1. Fm-3m ThP(100) on P6/mmm LaZn5(10-10): r²SCAN+rVV10 work of separation 1.86 J/m², shortest distance across 2.34 Å, contact potential -1.27 eV
2. cubic LuS(100)/L12 NbRh3(100): r²SCAN+rVV10 work of separation 3.34 J/m², shortest distance across 2.54 Å, contact potential -2.56 eV
3. amorphous Hf0.6Al0.4O1.8 on GaSb: dielectric-dependent PBE0 (remark: a learned potential made the glass; this method failed its lab check) calculated insulator gap 6.581 eV
4. Zr3W/amorphous HfO2 stack: DFT (r2SCAN) (remark: a learned potential made the glass; this method failed a lab check: effective work function on HfO₂) effective work function 3.597 eV
5. hexagonal Nb4AlC3(0001)/rhombohedral CdCN2(01-12) stack: r²SCAN+rVV10 with HSE06 band edges (remark: this method failed a lab check: a barrier's change between two metals on one substrate) electron barrier 1.54 eV, hole barrier 2.06 eV
6. Co(0001)/ML ZrSe3 contact: r²SCAN+rVV10 (remark: the sheet didn't stay whole) unrelaxed work of separation 1.895 J/m², spacing 2.213 Å, work function of the contact 4.962 eV, change of vacuum level on adding the sheet 0.130 eV
7. R-3c NdAlO3(10-11) on R-3m CdCl2(0001): r²SCAN+rVV10 with HSE06 band edges (remark: 4f levels left out) valence offset (film less substrate) 1.84 eV, conduction offset (film less substrate) 2.65 eV
8. tetragonal Ta2Se(001)/GaSe(0001) [P63/mmc]: r²SCAN+rVV10 shortest distance across 3.59 Å, interface dipole -0.15 eV
9. ScIr2 on 6H-SiC(000-1): DFT (r2SCAN) interface energy 0.90 J/m²
10. InP/Zn0.125Mg0.875Se heterostructure, strained to InP (110): HSE06 + SOC hole barrier from the first layer into the second 1.256 eV, calculated first layer's gap 1.384 eV, calculated second layer's gap 3.299 eV
11. P3221 SiO2(10-10) on P63mc MoN(11-20): r²SCAN+rVV10 (remark: this method missed its lab check) electronic permittivity of the film along the normal 2.43
12. ZrAg/3C-SiC(100): r²SCAN with HSE06 band edges (remark: this method failed its lab check) electron barrier 0.48 eV, hole barrier 1.74 eV
13. monoclinic PbTi3O7(100) with a cubic LaAlO3(110) overlayer: r²SCAN+rVV10 with HSE06 band edges valence offset (film less substrate) -0.15 eV, conduction offset (film less substrate) 1.43 eV
14. P-3m1 La2O2Se(0001) on P63mc InN(0001)A: r²SCAN+rVV10 with HSE06 band edges valence offset (film less substrate) 0.36 eV, conduction offset (film less substrate) 2.94 eV
15. cubic SrS(100)/monoclinic MgWO4(010): r²SCAN+rVV10 work of separation 0.46 J/m², shortest distance across 2.63 Å, interface dipole -0.15 eV
16. 2D heterostructure WSi2N4/SnSe: r²SCAN+rVV10 with HSE06 band edges (remark: this method failed a lab check: barrier for holes) hole barrier from the lower sheet into the upper 1.081 eV
17. crystalline AlRu/amorphous HfO2 stack, interfacial oxygen 2 nm⁻²: DFT (r2SCAN) (remark: a learned potential made the glass) work function of the parted electrode 4.814 eV, unrelaxed work of separation 2.578 J/m²
18. hexagonal Ti(0001)/orthorhombic Gd3NbO7(100) stack: r²SCAN+rVV10 with HSE06 band edges (remark: this method failed a lab check: a barrier's change between two metals on one substrate; 4f levels left out) electron barrier 0.28 eV, hole barrier 3.98 eV
19. crystalline MoTaN2/amorphous Al2O3 stack: DFT (r2SCAN) (remark: a learned potential made the glass) work function of the parted electrode 4.912 eV, unrelaxed work of separation 1.524 J/m²
20. TaNi3/ZnTe(110): r²SCAN with HSE06 band edges (remark: this method failed its lab check) electron barrier 0.85 eV, hole barrier 1.10 eV
21. V3Pd/AlGaN2(000-1): r²SCAN with HSE06 band edges (remark: this method failed its lab check) electron barrier 1.89 eV, hole barrier 2.29 eV
22. Pb(111) on Ca-ended CaSnO3(010) (orthorhombic perovskite structure): r²SCAN+rVV10 spacing 2.85 Å
23. Ni5Ga3/InP(100): r²SCAN with HSE06 band edges (remark: this method failed its lab check) electron barrier 0.43 eV, hole barrier 0.91 eV
24. C49 ZrSi2(021)/rhombohedral BiFeO3(11-20): r²SCAN+rVV10 shortest distance across 1.66 Å, interface dipole -0.03 eV
25. WIr3 on ZnO(000-1): DFT (r2SCAN) interface energy 2.41 J/m²
26. hcp Er(0001)/rhombohedral PrAlO3(0001) stack: r²SCAN+rVV10 with HSE06 band edges (remark: this method failed a lab check: a barrier's change between two metals on one substrate; 4f levels left out) electron barrier 1.15 eV, hole barrier 4.30 eV
27. TiN(001) on Y2Si2O7(110) (thortveitite structure): r²SCAN+rVV10 with HSE06 band edges electron barrier 1.82 eV
28. Ni2Si/InGaAs2(001): DFT (r2SCAN) interface energy 1.45 J/m²
29. Fm-3m TaN(100) on P41212 TeO2(101): r²SCAN+rVV10 with HSE06 band edges (remark: this method failed a lab check: a barrier's change between two metals on one substrate) electron barrier 1.20 eV, hole barrier 2.93 eV
30. cubic NbRuSb(110)/spinel MgSc2S4(110): r²SCAN+rVV10 work of separation 1.54 J/m², shortest distance across 2.34 Å, interface dipole 0.05 eV
31. NbRh/InGaAs2(110): r²SCAN with HSE06 band edges (remark: this method failed its lab check) electron barrier -0.06 eV, hole barrier 0.58 eV
32. Pnma LaAsTe(001) on Fd-3m Si(100): r²SCAN+rVV10 shortest distance across 2.57 Å, interface dipole -0.93 eV